Calculated properties

Task: estimate the PBEsol result for InZn$_2$La (Pmma, #51).
Answer: V/N 22 Å3/atom

Task: estimate the PBEsol result for Al$_2$GaIn$_3$N$_6$ (Cm, #8).
Answer: hole effective mass (harmonic mean over directions) 0.313 m0 and E$_{rel}$ (reference: Pm ordering, 50% unlike pairs) 0.827 meV/atom